First-principles data

The Mg_Ga-In_Ga associate in GaN (charge state -1, Cs symmetry) was studied in PBEsol at r²SCAN's lattice, where its average Mg–N bond length over 4 bonds to the defect Mg equals 2.034 angstrom.